DFT results

* zirconium mononitride (ZrN) [Fm3̄m, no. 225], cleavage on the (111) plane: r2SCAN meta-GGA (remark: this method missed its lab check; r2SCAN probably overstates the clean faces' magnetism; leaves out plastic flow and lattice trapping) K_Ic (Griffith) 1.44 MPa m^0.5
* palladium monosilicide (PdSi) [Pnma, no. 62], cleavage on the (001) plane, MnP prototype, lattice parameters ordered b < a < c: r2SCAN meta-GGA (remark: this method missed its lab check; leaves out plastic flow and lattice trapping) minimum Griffith mode-I fracture toughness over crack-front directions 0.69 MPa m^0.5, ideally brittle (Griffith) mode I toughness, maximised over crack front orientation 0.79 MPa m^0.5
* TiB2 [P6/mmm], cleavage on the (10-10) plane, AlB2-type structure: r2SCAN meta-GGA (remark: this method missed its lab check; r2SCAN probably overstates the clean faces' magnetism; leaves out plastic flow and lattice trapping) minimum Griffith mode-I fracture toughness over crack-front directions 2.31 MPa m^0.5, ideally brittle (Griffith) mode I toughness, maximised over crack front orientation 2.40 MPa m^0.5
* GaN [F-43m], cleavage on the (110) plane: r2SCAN meta-GGA (remark: this method missed its lab check; leaves out plastic flow and lattice trapping) minimum Griffith mode-I fracture toughness over crack-front directions 1.05 MPa m^0.5, ideally brittle (Griffith) mode I toughness, maximised over crack front orientation 1.16 MPa m^0.5
* boron monophosphide (BP) [F4̄3m, no. 216], cleavage on the (111) plane: r2SCAN meta-GGA (remark: this method missed its lab check; may depend on the slab's thickness; leaves out plastic flow and lattice trapping) K_Ic (Griffith) 1.38 MPa m^0.5
* TiSi [Pnma], cleavage on the (110) plane, FeB-type structure, axes b < c < a: r2SCAN meta-GGA (remark: this method missed its lab check; leaves out plastic flow and lattice trapping) minimum Griffith mode-I fracture toughness over crack-front directions 1.02 MPa m^0.5, ideally brittle (Griffith) mode I toughness, maximised over crack front orientation 1.05 MPa m^0.5
* SnS2 [P-3m1], cleavage on the (0001) plane, 1T polytype: r2SCAN+rVV10 (remark: this method missed its lab check; leaves out plastic flow and lattice trapping) K_Ic (Griffith) 0.089 MPa m^0.5